Calculated properties

W4SSe7 (P3m1), neutral vacant Se site (site 2 of 7), 36-atom cell
functional: PBE+D3(BJ)
avg. 1NN radial relaxation around the defect (+ outward, − inward): -0.080 Å
maximum host-atom displacement Δr_max: 0.090 Å

Pt5Rh3 (I4/mmm), neutral Rh vacancy (next to 10 Pt and 2 Rh), under -0.5% of biaxial strain in the (001) plane, 32-atom cell
functional: PBEsol
avg. 1NN radial relaxation around the defect (+ outward, − inward): -0.040 Å
maximum host-atom displacement Δr_max: 0.051 Å

Ti2ZnSn (Pmmm), neutral vacant Zn site, 32-atom cell
functional: PBEsol
avg. 1NN radial relaxation around the defect (+ outward, − inward): -0.005 Å
maximum host-atom displacement Δr_max: 0.062 Å

phenacite-type germanium(IV) nitride, neutral vacant N site (site 1 of 2), 28-atom cell
functional: PBE
avg. 1NN radial relaxation around the defect (+ outward, − inward): -0.095 Å
maximum host-atom displacement Δr_max: 0.118 Å